Calculated properties

CH2NH2* → CH2NH* + H* on Mo(110) was studied in harmonic transition-state theory on r²SCAN+rVV10//rev-vdW-DF2 (remark: the same calculation in rev-vdW-DF2 missed its lab check on barriers), where its log₁₀ of the forward rate constant kf (s⁻¹) at 200 °C equals 4.7, its log₁₀ of the forward rate constant kf (s⁻¹) at 300 °C equals 6.1, its log₁₀ of the forward rate constant kf (s⁻¹) at 400 °C equals 7.1 and its log10(k_rev/s⁻¹) at 300 °C, per site at unit coverages equals -3.3.

Within harmonic transition-state theory on RPBE//rev-vdW-DF2, the reaction Ru(cyclo[C(C(CH3)2)CHCHC(CH3)CHCH])* → Ru* + cyclo[C(C(CH3)2)CHCHC(CH3)CHCH]* on Ru(10-11) is found to have a log₁₀ of the forward rate constant kf (s⁻¹) at 200 °C of -2.6, a log₁₀ of the forward rate constant kf (s⁻¹) at 300 °C of 0.0, a log₁₀ of the forward rate constant kf (s⁻¹) at 400 °C of 1.8 and a log10(k_rev/s⁻¹) at 300 °C, per site at unit coverages of -1.0.

Within harmonic transition-state theory on RPBE//rev-vdW-DF2, the step in which adsorbed AlCl2 and adsorbed CuCl react to give adsorbed AlCl3 and adsorbed Cu on Al-terminated θ-CuAl2(001) is found to have a lg(kf/s⁻¹) at 200 °C, site-normalised, unit coverages of 7.8, a lg(kf/s⁻¹) at 300 °C, site-normalised, unit coverages of 8.7 and a lg(kf/s⁻¹) at 400 °C, site-normalised, unit coverages of 9.3.

Within harmonic transition-state theory on RPBE//rev-vdW-DF2, the reaction Rh(Me-amd)(CO)2* → Rh(CH3NC(CH3)NCH2)(CO)2* + H* on Rh(111) (Me-amd: N,N'-dimethylacetamidinate) is found to have a log₁₀ of the forward rate constant kf (s⁻¹) at 200 °C of 10.9, a log₁₀ of the forward rate constant kf (s⁻¹) at 300 °C of 11.5, a log₁₀ of the forward rate constant kf (s⁻¹) at 400 °C of 11.9 and a log10 of the fraction of gas-phase collisions with the surface that lead to reaction at 300 °C of -0.7.

Within harmonic transition-state theory on rev-vdW-DF2, the reaction cyclo[CH2CH2CH2CH2CH]* → cyclo[CH2CH2CH2CHCH]* + H* on Al-terminated γ-TiAl(110) (remark: this method missed its lab check on barriers) is found to have a log₁₀ of the forward rate constant kf (s⁻¹) at 200 °C of 5.4, a log₁₀ of the forward rate constant kf (s⁻¹) at 300 °C of 6.7, a log₁₀ of the forward rate constant kf (s⁻¹) at 400 °C of 7.6 and a log10(k_rev/s⁻¹) at 300 °C, per site at unit coverages of 3.8.

Within harmonic transition-state theory on r²SCAN+rVV10//rev-vdW-DF2, the reaction H2* → 2 H* on Si-terminated MnP-type RhSi(011) (axes b < a < c) (remark: the same calculation in rev-vdW-DF2 missed its lab check on barriers; DFT didn't follow the whole path) is found to have a log₁₀ of the forward rate constant kf (s⁻¹) at 200 °C of 9.3, a log₁₀ of the forward rate constant kf (s⁻¹) at 300 °C of 9.4, a log₁₀ of the forward rate constant kf (s⁻¹) at 400 °C of 9.5, a log10(k_rev/s⁻¹) at 300 °C, per site at unit coverages of 6.7 and a log10 of the fraction of gas-phase collisions with the surface that lead to reaction at 300 °C of -2.3.

TaNI2* → TaNI* + I* on the N-terminated ε-TaN(10-11) surface was studied in harmonic transition-state theory on rev-vdW-DF2 (remark: this method missed its lab check on barriers; an earlier saddle may be higher), where its log₁₀ of the forward rate constant kf (s⁻¹) at 200 °C equals 11.8, its log₁₀ of the forward rate constant kf (s⁻¹) at 300 °C equals 11.8, its log₁₀ of the forward rate constant kf (s⁻¹) at 400 °C equals 11.8 and its log10(k_rev/s⁻¹) at 300 °C, per site at unit coverages equals 10.7.

the reaction CH3OH(a) → CH2OH(a) + H(a) on δ-Ni2Si(100), Ni termination, b < a < c axis convention was studied in harmonic transition-state theory on RPBE//rev-vdW-DF2, where its log₁₀ of the forward rate constant kf (s⁻¹) at 200 °C equals 1.6, its log₁₀ of the forward rate constant kf (s⁻¹) at 300 °C equals 3.4, its log₁₀ of the forward rate constant kf (s⁻¹) at 400 °C equals 4.7, its log10(k_rev/s⁻¹) at 300 °C, per site at unit coverages equals 9.1 and its log10 of the fraction of gas-phase collisions with the surface that lead to reaction at 300 °C equals -10.2.

Within harmonic transition-state theory on RPBE//rev-vdW-DF2, BBB(ads) → B2(ads) + B(ads) on CoAl(110) with mixed Al/Co termination (remark: the saddle has no imaginary mode on a rigid slab) is found to have a log₁₀ of the forward rate constant kf (s⁻¹) at 200 °C of -0.4, a log₁₀ of the forward rate constant kf (s⁻¹) at 300 °C of 1.9 and a log₁₀ of the forward rate constant kf (s⁻¹) at 400 °C of 3.5.

the reaction CH3N* → CH2N* + H* on Ir(111) was studied in harmonic transition-state theory on optB88-vdW//rev-vdW-DF2 (remark: the same calculation in rev-vdW-DF2 missed its lab check on barriers), where its log₁₀ of the forward rate constant kf (s⁻¹) at 200 °C equals 2.1, its log₁₀ of the forward rate constant kf (s⁻¹) at 300 °C equals 4.0, its log₁₀ of the forward rate constant kf (s⁻¹) at 400 °C equals 5.3 and its log10(k_rev/s⁻¹) at 300 °C, per site at unit coverages equals 5.3.

Within harmonic transition-state theory on RPBE//rev-vdW-DF2, scission of surface-bound SiCl3CH2CHCH2 into surface-bound CH2CHCH2 and SiCl3 on the Ni/Si termination of NiSi(111) (remark: only an estimate, as no saddle converged) is found to have a log₁₀ of the forward rate constant kf (s⁻¹) at 200 °C of -12.3, a log₁₀ of the forward rate constant kf (s⁻¹) at 300 °C of -7.7, a log₁₀ of the forward rate constant kf (s⁻¹) at 400 °C of -4.4, a log10(k_rev/s⁻¹) at 300 °C, per site at unit coverages of -15.0 and a log10 of the fraction of gas-phase collisions with the surface that lead to reaction at 300 °C of -22.4.

the surface reaction SiBrCl(a) → SiCl(a) + Br(a) on the Si termination of hexagonal MoSi2(10-11) was studied in harmonic transition-state theory on RPBE//rev-vdW-DF2 (remark: the surface itself rearranges), where its log₁₀ of the forward rate constant kf (s⁻¹) at 200 °C equals 8.7, its log₁₀ of the forward rate constant kf (s⁻¹) at 300 °C equals 9.4, its log₁₀ of the forward rate constant kf (s⁻¹) at 400 °C equals 9.9 and its log10(k_rev/s⁻¹) at 300 °C, per site at unit coverages equals 5.5.

Within harmonic transition-state theory on r²SCAN+rVV10//rev-vdW-DF2, splitting of chemisorbed SiHCl3 into adsorbed SiCl3 and a hydrogen adatom on Si-terminated C54-type TiSi2(111) (remark: the same calculation in rev-vdW-DF2 missed its lab check on barriers; an adsorbed state has a lower form, perhaps behind a barrier; a pose with a barely broken bond is lower; an earlier saddle may be higher; only an estimate, as no saddle converged) is found to have a log₁₀ of the forward rate constant kf (s⁻¹) at 200 °C of 12.4, a log₁₀ of the forward rate constant kf (s⁻¹) at 300 °C of 12.3 and a log₁₀ of the forward rate constant kf (s⁻¹) at 400 °C of 12.3.

Within harmonic transition-state theory on optB88-vdW//rev-vdW-DF2, Cl atom transfer from adsorbed AlCl3 to the Al-terminated Al3Ta(110) surface, leaving AlCl2* (remark: the same calculation in rev-vdW-DF2 missed its lab check on barriers) is found to have a log₁₀ of the forward rate constant kf (s⁻¹) at 200 °C of 7.5, a log₁₀ of the forward rate constant kf (s⁻¹) at 300 °C of 8.5, a log₁₀ of the forward rate constant kf (s⁻¹) at 400 °C of 9.2, a log10(k_rev/s⁻¹) at 300 °C, per site at unit coverages of 12.1 and a log10 of the fraction of gas-phase collisions with the surface that lead to reaction at 300 °C of 0.0.

Within harmonic transition-state theory on optB88-vdW//rev-vdW-DF2, the reaction N2* → 2 N* on Hf/N-terminated HfN(100) (remark: the same calculation in rev-vdW-DF2 missed its lab check on barriers; the program warned about an electronic state; a much lower path may exist; an earlier saddle may be higher) is found to have a log₁₀ of the forward rate constant kf (s⁻¹) at 200 °C of -15.6, a log₁₀ of the forward rate constant kf (s⁻¹) at 300 °C of -10.9, a log₁₀ of the forward rate constant kf (s⁻¹) at 400 °C of -7.6, a log10(k_rev/s⁻¹) at 300 °C, per site at unit coverages of 0.7 and a log10 of the fraction of gas-phase collisions with the surface that lead to reaction at 300 °C of -19.6.

bond cleavage in Mo(NH2)F5* yielding Mo(NH)F5* and H* on the Mo/N-terminated (001) facet of β-phase Mo2N was studied in harmonic transition-state theory on optB88-vdW//rev-vdW-DF2 (remark: the same calculation in rev-vdW-DF2 missed its lab check on barriers), where its log₁₀ of the forward rate constant kf (s⁻¹) at 200 °C equals 1.4, its log₁₀ of the forward rate constant kf (s⁻¹) at 300 °C equals 3.5, its log₁₀ of the forward rate constant kf (s⁻¹) at 400 °C equals 4.9 and its log10(k_rev/s⁻¹) at 300 °C, per site at unit coverages equals 1.7.

surface dissociation of adsorbed H2 to 2 adsorbed H atoms on the silicon-terminated (111) facet of CoSi2 was studied in harmonic transition-state theory on RPBE//rev-vdW-DF2 (remark: the saddle is mainly another motion than the bond's breaking), where its log₁₀ of the forward rate constant kf (s⁻¹) at 200 °C equals 4.0, its log₁₀ of the forward rate constant kf (s⁻¹) at 300 °C equals 5.1, its log₁₀ of the forward rate constant kf (s⁻¹) at 400 °C equals 6.0, its log10(k_rev/s⁻¹) at 300 °C, per site at unit coverages equals 3.9 and its log10 of the fraction of gas-phase collisions with the surface that lead to reaction at 300 °C equals -6.6.

Within harmonic transition-state theory on optB88-vdW//rev-vdW-DF2, the reaction SiH2* → SiH* + H* on Cu(111) (remark: the same calculation in rev-vdW-DF2 missed its lab check on barriers) is found to have a log₁₀ of the forward rate constant kf (s⁻¹) at 200 °C of 10.6, a log₁₀ of the forward rate constant kf (s⁻¹) at 300 °C of 11.1, a log₁₀ of the forward rate constant kf (s⁻¹) at 400 °C of 11.4 and a log10(k_rev/s⁻¹) at 300 °C, per site at unit coverages of 10.9.

cyclo[CH2CH2CH2CHCH]* + * → cyclo[CH2CH2CHCHCH]* + H* over Ni(111) was studied in harmonic transition-state theory on optB88-vdW//rev-vdW-DF2 (remark: the same calculation in rev-vdW-DF2 missed its lab check on barriers), where its log₁₀ of the forward rate constant kf (s⁻¹) at 200 °C equals 9.4, its log₁₀ of the forward rate constant kf (s⁻¹) at 300 °C equals 10.0, its log₁₀ of the forward rate constant kf (s⁻¹) at 400 °C equals 10.5, its log10(k_rev/s⁻¹) at 300 °C, per site at unit coverages equals 7.8 and its log10 of the fraction of gas-phase collisions with the surface that lead to reaction at 300 °C equals 0.0.

the reaction PH2* → PH* + H* on Si-terminated Mo3Si(110) was studied in harmonic transition-state theory on r²SCAN+rVV10//rev-vdW-DF2 (remark: the same calculation in rev-vdW-DF2 missed its lab check on barriers), where its log₁₀ of the forward rate constant kf (s⁻¹) at 200 °C equals 11.3, its log₁₀ of the forward rate constant kf (s⁻¹) at 300 °C equals 11.6, its log₁₀ of the forward rate constant kf (s⁻¹) at 400 °C equals 11.8 and its log10(k_rev/s⁻¹) at 300 °C, per site at unit coverages equals 7.9.

*Al(C2H5)3 + *RuF5 → *Al(C2H5)3F + *RuF4 on Al-terminated RuAl(100) was studied in harmonic transition-state theory on optB88-vdW//rev-vdW-DF2 (remark: the same calculation in rev-vdW-DF2 missed its lab check on barriers; a lower minimum lies just before the saddle; only an estimate, as no saddle converged; further bonds break past the saddle), where its lg(kf/s⁻¹) at 200 °C, site-normalised, unit coverages equals 11.6, its lg(kf/s⁻¹) at 300 °C, site-normalised, unit coverages equals 11.9 and its lg(kf/s⁻¹) at 400 °C, site-normalised, unit coverages equals 12.1.

Within harmonic transition-state theory on rev-vdW-DF2, decomposition of adsorbed CCO to adsorbed CO and adsorbed atomic carbon on the W(110) surface (remark: this method missed its lab check on barriers) is found to have a log₁₀ of the forward rate constant kf (s⁻¹) at 200 °C of 4.9, a log₁₀ of the forward rate constant kf (s⁻¹) at 300 °C of 6.5, a log₁₀ of the forward rate constant kf (s⁻¹) at 400 °C of 7.6 and a log10(k_rev/s⁻¹) at 300 °C, per site at unit coverages of 3.6.

Within harmonic transition-state theory on rev-vdW-DF2, the reaction cyclo[CH2CH2CH2CH2CH2]* → cyclo[CH2CH2CH2CH2CH]* + H* on Si-terminated NbSi2(10-12) (remark: this method missed its lab check on barriers) is found to have a log₁₀ of the forward rate constant kf (s⁻¹) at 200 °C of -0.5, a log₁₀ of the forward rate constant kf (s⁻¹) at 300 °C of 1.6, a log₁₀ of the forward rate constant kf (s⁻¹) at 400 °C of 3.0, a log10(k_rev/s⁻¹) at 300 °C, per site at unit coverages of -1.1 and a log10 of the fraction of gas-phase collisions with the surface that lead to reaction at 300 °C of -10.6.

Within harmonic transition-state theory on optB88-vdW//rev-vdW-DF2, the reaction CH2CHCH2* → CH2CCH2* + H* on Si-terminated NiSi2(111) (remark: the same calculation in rev-vdW-DF2 missed its lab check on barriers) is found to have a log₁₀ of the forward rate constant kf (s⁻¹) at 200 °C of 0.1, a log₁₀ of the forward rate constant kf (s⁻¹) at 300 °C of 2.5, a log₁₀ of the forward rate constant kf (s⁻¹) at 400 °C of 4.2 and a log10(k_rev/s⁻¹) at 300 °C, per site at unit coverages of 3.2.

Within harmonic transition-state theory on r²SCAN+rVV10//rev-vdW-DF2, Ti(N(CH3)2)2Cl2* + Al(CH3)3* → Ti(N(CH3)2)2Cl* + Al(CH3)3Cl* on the Al-terminated Al3Ti(110) surface (remark: the same calculation in rev-vdW-DF2 missed its lab check on barriers; may include the slab's own magnetism; only an estimate, as no saddle converged) is found to have a lg(kf/s⁻¹) at 200 °C, site-normalised, unit coverages of 6.4, a lg(kf/s⁻¹) at 300 °C, site-normalised, unit coverages of 8.2, a lg(kf/s⁻¹) at 400 °C, site-normalised, unit coverages of 9.4 and a log10(k_rev/s⁻¹) at 300 °C, per site at unit coverages of 10.1.

the surface reaction CH2C(O)CHCO* + O* ⟶ CHC(O)CHCO* + OH* on the Co(0001) slab was studied in harmonic transition-state theory on rev-vdW-DF2 (remark: this method missed its lab check on barriers), where its lg(kf/s⁻¹) at 200 °C, site-normalised, unit coverages equals -0.7, its lg(kf/s⁻¹) at 300 °C, site-normalised, unit coverages equals 1.7, its lg(kf/s⁻¹) at 400 °C, site-normalised, unit coverages equals 3.4 and its log10(k_rev/s⁻¹) at 300 °C, per site at unit coverages equals 6.5.

Ti(NH2)Br3* + H* → Ti(NH2)Br2* + HBr* on TiN(100) (N/Ti termination) was studied in harmonic transition-state theory on rev-vdW-DF2 (remark: this method missed its lab check on barriers; freeing the products takes more than this barrier; only an estimate, as no saddle converged; a reactant or product has no intact minimum), where its lg(kf/s⁻¹) at 200 °C, site-normalised, unit coverages equals -7.8, its lg(kf/s⁻¹) at 300 °C, site-normalised, unit coverages equals -3.8 and its lg(kf/s⁻¹) at 400 °C, site-normalised, unit coverages equals -1.0.

the reaction CO2* → CO* + O* on Al/Ni-terminated NiAl(110) precovered with 8.5 CO per nm² (surface cell area 0.94 nm²) was studied in harmonic transition-state theory on rev-vdW-DF2 (remark: this method missed its lab check on clean surfaces' barriers; the surface itself rearranges), where its log₁₀ of the forward rate constant kf (s⁻¹) at 200 °C equals 1.0, its log₁₀ of the forward rate constant kf (s⁻¹) at 300 °C equals 2.7, its log₁₀ of the forward rate constant kf (s⁻¹) at 400 °C equals 3.9, its log10(k_rev/s⁻¹) at 300 °C, per site at unit coverages equals 1.3 and its log10 of the probability of reaction per impinging gas molecule at 300 °C, provided the layer does not block it equals -10.0.

Within harmonic transition-state theory on optB88-vdW//rev-vdW-DF2, H atom transfer from adsorbed SiH2I2 to the Si-terminated TaSi2(10-12) surface, leaving SiHI2* (remark: the same calculation in rev-vdW-DF2 missed its lab check on barriers; it probably has a faster way to split; no saddle was found on the path) is found to have a log₁₀ of the forward rate constant kf (s⁻¹) at 200 °C of 11.4, a log₁₀ of the forward rate constant kf (s⁻¹) at 300 °C of 11.7, a log₁₀ of the forward rate constant kf (s⁻¹) at 400 °C of 11.9, a log10(k_rev/s⁻¹) at 300 °C, per site at unit coverages of 8.2 and a log10 of the fraction of gas-phase collisions with the surface that lead to reaction at 300 °C of 0.0.